Formula, Space group, Theory, Remark, Result
(11-20)-oriented Hg5TeS4 surface, "P3m1, No. 156", r2SCAN+rVV10, -, ionization potential 5.2 eV
Bi2NdO4Cl, "P4/mmm, No. 123", r2SCAN+rVV10, -, formation energy -2.2 eV/atom
Al4Zn2Si5O18, "Cccm, No. 66", hybrid DFT (HSE06), -, theoretical band gap 6.4 eV
SnAl3La2, "P6/mmm, No. 191", DFT (r2SCAN), -, ratio of the second-greatest to the greatest of the three principal plasma energies 1; share of sunlight that a flat surface absorbs 48 %; transmittance of daylight through a film 200 nm thick 0.00 %; plasmonic quality −ε1/ε2 at 555 nm 0.00; reflectance at 555 nm 46 %; contrast of the reflectance between polarisations at 555 nm 0 points
(001)-oriented CdAg2SiTe4 surface, "I-42m, No. 121", DFT (r2SCAN), -, ionization potential 5.1 eV
MnMgTe2, "R-3m, No. 166", r2SCAN+DMFT at 600 K with no U on the anions, -, photon energy at which an insulator's absorption reaches 5 per μm by DMFT 2.9 eV; solar absorptance of a 200 nm film by DMFT 19.2 %; absorption coefficient at 633 nm by DMFT 0.7 per μm; reflectance at 633 nm by DMFT 25 %
Mo3Dy2O12, "P-42_1m, No. 113", r2SCANh, 4f levels left out, theoretical band gap 4.9 eV
Al2ZnGeN4, "I-42m, No. 121", "PBEsol, with the gap widened to HSE06's", -, electronic permittivity with the gap widened to HSE06's 4.6; static permittivity with the gap widened to HSE06's 8.7